Simulation summary

With harmonic transition-state theory on rev-vdW-DF2, we obtain for Mo(CH$_3$)Cl(ads) → MoCl(ads) + CH$_3$(ads) on Mo(321) (remark: this method missed its lab check on barriers) a log10 of the forward rate constant in s⁻¹ (200 °C) of 10.7, a log10 of the forward rate constant in s⁻¹ (300 °C) of 11.1, a log10 of the forward rate constant in s⁻¹ (400 °C) of 11.4 and a log10 of the backward rate constant in s⁻¹ (300 °C, per site at unit coverages) of 7.4. Calculations on the reaction Ru(CH3NC(CH2)NCH3)(Me-amd)* → Ru(Me-amd)* + CH3NC(CH2)NCH3* on Ru(10-11) (Me-amd: N,N'-dimethylacetamidinate) with harmonic transition-state theory on r²SCAN+rVV10//rev-vdW-DF2 (remark: the same calculation in rev-vdW-DF2 missed its lab check on barriers; no saddle was found on the path) yield a log10 of the forward rate constant in s⁻¹ (200 °C) of -4.4, a log10 of the forward rate constant in s⁻¹ (300 °C) of -1.0, a log10 of the forward rate constant in s⁻¹ (400 °C) of 1.4 and a log10 of the backward rate constant in s⁻¹ (300 °C, per site at unit coverages) of 0.3.